DFT results

r²SCAN with HSE06 band edges predicts that Y vacancy in Y4GeO8 (Pnma) (site 4c at 0.22 0.25 0.03) has a 300 K emission peak width (FWHM) for capture of a CBM electron by the -2 charge state of 0.68 eV. HSE06 predicts that the complex formed by oxygen replacing nitrogen and an aluminum-site vacancy in wurtzite AlN (remark: another spin is within 0.1 eV) has a total magnetic moment in charge state +1 of 1 μB and a total magnetic moment in charge state 0 of 2 μB. HSE06 predicts that W migration by the interstitial mechanism in In2O3 (bixbyite, charge +6) (remark: r2SCAN's barrier changed by -1.14 eV from the smaller supercell to the larger, so it may not be converged in the cell's size; In r2SCAN a form with the displaced host atom further from the guest, or the host further rearranged, lies up to 1.2 eV below the lowest compact form; r2SCAN's value in the smaller cell, where this and the later corrections are taken, differs from the larger cell's by 1.14 eV; this method missed its lab check) has a migration energy for three-dimensional diffusion of 1.94 eV. r²SCAN with HSE06 band edges predicts that interstitial hydrogen in ordered Mg$_{0.8}$Zn$_{0.2}$O (C2/m) has a charge-state transition level (1+/1-) referenced to the VBM of 4.32 eV and a charge-state transition level (1+/1-) under the CBM of 1.08 eV. r²SCAN with HSE06 band edges predicts that an oxygen-site vacancy in Sc$_3$GaO$_6$ (R$\bar{3}$) (18f site, fractional coordinates 0.03, 0.21, 0.4) (remark: further charges may be stable) has a luminescence band width at 300 K for capture of a hole by the defect with charge +1 of 0.65 eV. r²SCAN+rVV10 predicts that a self-trapped electron in ordered CdTe$_{0.75}$Se$_{0.25}$ (P$\bar{4}$3m) (remark: no self-trapped carrier was found) has a stabilisation energy of the self-trapped state of 0.00 eV. r2SCAN gives a neutral Ba vacancy in BaIn(BO3)F2 (P63/m) (Ba-rich) a formation energy of 11.20 eV. r²SCAN+rVV10 predicts that C$_7$H$_9$N$_2$NaO$_6$ (P$\bar{1}$) has an exfoliation energy E$_{exf}$ with the layer frozen at its bulk geometry of 30.4 meV/Å^2, a repeat distance per layer in the bulk of 6.09 Å and a nearest atom-pair distance across the interlayer gap of 1.75 Å. HSE06 gives nitrogen replacing tellurium in AgCuZnSiTe$_4$ (I$\bar{4}$) a charge-state transition level (0/1-) referenced to the VBM of 0.04 eV and a charge-state transition level (0/1-) under the CBM of 0.94 eV. r2SCAN gives CaGeN$_2$ (101) (I$\bar{4}$2d) (half a plane of N termination above Ca) a position of filled surface states above the valence band edge of 0.42 eV, an E$_{CBM}$ − E$_{SS}$ (lowest unoccupied surface state) of 1.45 eV and a direction-averaged surface stress (tensile positive) of 0.2 N/m. r²SCAN with HSE06 band edges predicts that fluorine replacing selenium in BiRhSe (P2$_1$3) (in the growth limit that most favours this defect) (remark: further charges may be stable) has an E$_{form}$ at the VBM (q = +1) of 1.03 eV and an E$_{form}$ at the VBM (q = 0) of 1.71 eV. r²SCAN+rVV10 gives SnSbBS$_4$ (100) (P2$_1$) (half a plane of S termination above B, from the bulk band edges) an ionization potential of 5.85 eV. HSE06 gives the (001) surface of Li2CuO2 (C2/m) (ending in Li over O, from the bulk band edges) an electron affinity of 0.59 eV. r²SCAN+rVV10 with HSE06 band edges predicts that a bromine-site vacancy in LaSbS$_2$Br$_2$ (P2$_1$/c) (at (0.42, 0.12, 0.37) on a 4e lattice site) (remark: further charges may be stable) has a number of unpaired electrons in the +1 charge state of 0.00, a number of unpaired electrons in the 0 charge state of 1 and a number of unpaired electrons in the -1 charge state of 0.00. r2SCAN predicts that L21 Ir$_2$MnGa (100) (half a plane of MnGa termination above 2 Ir) has a work function of 4.00 eV. r²SCAN+rVV10 with HSE06 band edges predicts that oxygen replacing antimony in Ga$_2$AlSb$_3$ (I$\bar{4}$m2) (Wyck. 4f, x/a = 0, y/b = 0.5, z/c = 0.58) has a number of unpaired electrons in the +1 charge state of 0.00, a number of unpaired electrons in the 0 charge state of 1, a number of unpaired electrons in the -1 charge state of 0.00, a number of unpaired electrons in the -2 charge state of 1 and a number of unpaired electrons in the -3 charge state of 0.00.